Calculated properties

DD-r2SCAN predicts that the Au<sub>Hf</sub> defect in monoclinic HfO<sub>2</sub> (P2<sub>1</sub>/c) (spin state with total moment 0 μB for defect charge -3 and 1 μB for defect charge -4) (remark: it has rearranged away from the named sites; one charge is never the lowest (negative U); such values missed their lab check) has a vertical photoionization energy (electron release from charge -4) of 2.68 eV.